orthorhombic AgTlSe(010) surface (Pnma, no. 62), 9.2-Å-thick slab by r2SCAN → specific surface energy 0.29 J m⁻²
rhombohedral gallium fluoride (R-3c, no. 167) by HSE06@PBE → computed widest gap in the density of states around EF 7.013 eV, computed energy gap between occupied and unoccupied states 7.013 eV; vs experiment: band gap = 9.6 eV (rhombohedral)
platinum, neutral Pt self-interstitial (Pt_{i}), 27-atom supercell, referenced to the pure elements by MEAM (force field) → E_form 9.70 eV
trigonal Sn2GeSeTe2(11-20) surface (P3m1, no. 156), 8.5-Å-thick slab by SCAN → E_vac − E_VBM 4.68 eV
trigonal Hg2SSe(11-20) surface (P3m1, no. 156), 6.4-Å-thick slab by LDA (remark: doubtful: it includes the strain energy of another functional's geometry) → specific surface energy 0.29 J m⁻²
tetragonal B2PN (P-4m2, no. 115) by PBE0 → computed energy gap 2.05 eV
perovskite rubidium manganese fluoride by PBEsol (remark: not the ground state) → V/N 15.2 Å^3/atom
orthorhombic Cd2Zn2S3Te (Pmm2, no. 25), neutral Zn vacancy (V_{Zn}) (next to 2 S and 2 Te), 32-atom supercell, referenced to the pure elements by PBE+D3(BJ) (remark: doubtful: it includes the strain energy of another functional's geometry) → E_form 2.04 eV
trigonal GeBi2Sb2Te7 (P3m1, no. 156), neutral Ge-on-Bi antisite defect (Ge_{Bi}) (site 1 of 2), calculated in a cell of 36 atoms by rVV10 → computed widest gap in the density of states around EF 0.233 eV, computed energy gap between occupied and unoccupied states 0.000 eV
CdHgZn3S5 (R3m), (11-20) surface, 5.9 Å film by HSE06 → E_vac − E_VBM 6.53 eV
rhombohedral CuAl2S4 (R3m, no. 160), sheet, 1 layer thick by PBE+D3(BJ) → average nearest-neighbor distance ⟨dNN⟩ 2.250 angstrom, thickness t measured between outermost atomic centres 9.129 angstrom, lattice parameter along the a axis 3.537 angstrom
hexagonal In2TeSe (P63mc, no. 186), sheet, 1 layer thick by SevenNet-l3i5+D3(BJ) (machine-learned potential) → E_form -0.31 eV per atom
NbW2S6, Cl dopant on a S site (Cl_{S}) (next to 1 Nb and 2 W) in a sheet, substituted fraction x = 1/30 by r2SCAN → lattice parameter along the a axis 3.250 angstrom, cell parameter along the b axis 16.89 angstrom, thickness t measured between outermost atomic centres 3.197 angstrom, average distance from the impurity site to the 3 nearest atoms 2.523 angstrom, ΔA_atom/A_atom -0.140 %
orthorhombic SrCaVTaO6 (Pmmm, no. 47) by PBEsol → computed energy gap 0.00 eV
hexagonal LaNiSnH2 (P63/mmc, no. 194) by r2SCAN → V/N 14.8 Å^3/atom
rhombohedral MnBi2Se2Te2 (R3m, no. 160), sheet, 1 layer thick by PBE+D3(BJ) (remark: doubtful) → CBM depth below vacuum 3.84 eV